According to r²SCAN on r²SCAN+rVV10 geometries, 2H-WSe2 (P63/mmc) with Ti on 4.17% of the W sites (6.7×10²⁰ cm⁻³) (bulk layered crystal, periodic array of neutral dopants, at the undoped r2SCAN+rVV10 lattice, no spin-orbit coupling) (remark: not checked against measurements) has a shift of the lowest minority-spin VBM-derived level upon doping of -0.500 eV, a minority-spin spectral weight of the lowest level of the split valence band edge of 16 %, a ΔE on doping, 2nd-lowest split VBM level (minority spin) of 0.181 eV and a host VBM character of the second-lowest VBM-derived minority-spin level of 83 %.
According to B3LYP-D4/C-PCM, the first transition state in the aqueous cleavage of the Si-O bond of Si(OH)2-O in the ring Si(OH)2O(SiH2O)2 (a cluster model of strained SiO2) by water (helped by NH3) (3 further explicit waters, etchant at 1 mol/L, associative path; at this point: Si-O forms and H transfer) has a Si–O_LG distance (LG: leaving group) of 1.664 Å, a modulus of the imaginary frequency ω_i of 60 1/cm, a d(Si–O) of the forming bond of 2.022 Å and an angle between the incoming and leaving groups at the reaction center of 82 degrees.